Crystal, Method, Remark, Result
monoclinic TaON(100)/rhombohedral Bi2Se3(0001), r2SCAN+rVV10, -, work of interfacial separation 0.30 J/m²; smallest cross-interface atomic separation 2.85 Å; interface dipole potential 0.30 eV
hexagonal MgTe(10-10)/orthorhombic Cu2ZnSiS4(010), r2SCAN+rVV10, -, work of interfacial separation 0.34 J/m²; smallest cross-interface atomic separation 2.64 Å; interface dipole potential 0.58 eV
tetragonal CaGeN2(001)/tetragonal Cu2ZnGeS4(001), r2SCAN+rVV10, -, work of interfacial separation 1.29 J/m²; smallest cross-interface atomic separation 1.87 Å; interface dipole potential -0.98 eV
hexagonal CdS(10-10)/monoclinic TaON(11-1), r2SCAN+rVV10, -, work of interfacial separation 0.82 J/m²; smallest cross-interface atomic separation 2.32 Å; interface dipole potential 0.25 eV
bilayer Bi4Te3Se3, r2SCAN+rVV10, this method failed a lab check: work of separation, interlayer separation energy 0.286 J/m²
Pt3Sn(111)/SrMoO4(001) (scheelite type), r2SCAN+rVV10, this method failed a lab check: a work of adhesion's change between two substrates, work of separation (WoS) 0.65 J/m²; work of adhesion (capped at twice the metal surface energy) 0.65 J/m²; wetting angle 128 deg
orthorhombic FeP2(010)/GaSe(0001) (P63/mmc), r2SCAN+rVV10, -, work of interfacial separation 0.27 J/m²; smallest cross-interface atomic separation 3.32 Å; interface dipole potential 0.23 eV
orthorhombic SrGd2O4(100)/rhombohedral BaNiF6(11-20), r2SCAN+rVV10, -, work of interfacial separation 0.79 J/m²; smallest cross-interface atomic separation 2.38 Å; interface dipole potential -2.75 eV